Simulation summary

Q: What does PBE+D3(BJ) give for ordered Sn0.25Si0.25Ge0.5 (space group R3m)?
A: The N(E) within ~0.2 eV of E_F is 0.046 states/eV per atom.

Q: What does PBE+D3(BJ) give for As on the S site in ordered HfS0.5Se1.5 (space group P3m1) (1 in 4) (remark: doubtful)?
A: The total spin magnetic moment of the cell is 0.141 μ_B and the maximum local spin moment is 0.014 μ_B.

Task: estimate the DFT (PBEsol) result for BeGePAs (space group R3m) (remark: without LO-TO splitting).
Answer: highest phonon wavenumber at q = 0 (without LO–TO splitting) 549 cm⁻¹

Q: What does PET-OMAD-S+D3(BJ) (machine-learned potential) give for AlB3N2P2 (space group Cm)?
A: The volume per atom is 11.8 A^3/atom.

In the lab, Ga0.8Al0.2As (alloy, F-43m) shows a band gap of 1.7 eV (film, host layers of quantum well solar cell).
Task: estimate the HSE06@PBE result for the (100) ordered Ga0.8Al0.2As surface (space group Imm2) (4.0 Å film).
Answer: calculated energy gap 2.35 eV

Task: estimate the BLYP result for the (10-10) surface of L11 PtCu (space group R-3m) (6.3 Å film).
Answer: N(E) within ~0.2 eV of E_F 0.798 states/eV per atom

Task: estimate the DFT (PBEsol) result for PbSn4Te5 (space group I4/mmm) (remark: doubtful: the gap is so narrow that the bands may be crossed or inverted).
Answer: calculated energy gap 0.13 eV

Task: estimate the SevenNet-0 (machine-learned potential) result for Hf4Ti3N7 (space group R-3m).
Answer: elastic constant C44 153.7 GPa and polycrystalline Poisson's ratio ν (Hill average) 0.328

Task: estimate the MACE-MPA-0 (machine-learned potential) result for the (100) GaBP2 surface (space group P-4m2) (8.8 Å film).
Answer: surface energy 0.73 J/m²

Q: What does r2SCAN meta-GGA give for a neutral Zr vacancy in ZrTiN2 (space group P3m1) (36-atom cell)?
A: The mean outward NN displacement Δr around the defect is 0.081 Å and the maximum host-atom displacement is 0.081 Å.

Q: What does DFT-LDA give for NaZnSb (space group P4/nmm)?
A: The N(E) within ~0.2 eV of E_F is 0.132 states/eV per atom.

Task: estimate the HSE06@PBE result for Ga on the Al site in ordered LiIn0.5Al0.5Se2 (space group I-4) (1 in 4).
Answer: calculated width of the largest electronic gap close to E_F 2.998 eV and calculated E_gap (HOMO-LUMO) 2.998 eV

Task: estimate the PBE+D3 result for a neutral S-on-Se antisite (site 2 of 3) in ordered GaSe0.75S0.25 (space group P3m1) (under +2% of biaxial strain in the (0001) plane, 32-atom cell).
Answer: calculated E_gap (HOMO-LUMO) 0.444 eV

Task: estimate the DFT-LDA result for MgCuO2 (space group I41/amd).
Answer: volume per atom 9.1 A^3/atom

Task: estimate the DFT (PBE) result for Ge on the N site (next to 5 Sc and 1 Y) in YSc2N3 (space group Cmcm) (1 in 12).
Answer: length of lattice vector a 4.741 Å, lattice parameter b 14.28 Å, c lattice constant 4.743 Å, average distance from the dopant site to its 6 nearest neighbors 2.551 Å and volume change per atom 5.732 %

Task: estimate the WC result for the (111) Ni surface (4.1 Å film).
Answer: N(E) within ~0.2 eV of E_F 1.861 states/eV per atom, spin polarisation near the Fermi level -80.69 % and maximum local spin moment 0.750 μ_B

Q: What does PET-OMat-S (machine-learned potential) give for Pd on the Co site in Mo3CoB3 (space group Cmcm) (1 in 6)?
A: The substitution energy is 1.39 eV.

Task: estimate the vdW-DF-cx result for ordered Mg0.75Zn0.25F2 (space group Immm) (remark: doubtful).
Answer: directionally averaged hole effective mass (harmonic mean) 2.145 m₀

Q: What does MACE-MPA-0 (machine-learned potential) give for the (100) Sr2InSbN4 surface (space group C2/m) (11.6 Å film)?
A: The surface energy is 1.23 J/m².

Task: estimate the SevenNet-l3i5 (machine-learned potential) result for CsTlAgTiF6 (space group F-43m).
Answer: volume per atom 21.8 A^3/atom

Q: What does DFT-LDA give for the (110) PtCoGeSi surface (space group P4mm) (9.3 Å film) (remark: doubtful: it includes the strain energy of another functional's geometry)?
A: The surface energy is 1.13 J/m².

Q: What does DFT-LDA give for Ti on the Mn site in V2Mn (space group P-3m1) (1 in 9)?
A: The N(E) within ~0.4 eV of E_F is 0.915 states/eV per atom.

Q: What does DFT (PBEsol) give for the (0001) ordered Hf0.25Zr0.75 surface (space group P6_3/mmc) (5.1 Å film)?
A: The N(E) within ~0.2 eV of E_F is 1.626 states/eV per atom.

Task: estimate the DFT (PBE) result for a neutral W vacancy (6-fold site) in CuGaW2O8 (space group P2) (24-atom cell).
Answer: calculated width of the largest electronic gap close to E_F 1.822 eV and calculated E_gap (HOMO-LUMO) 0.000 eV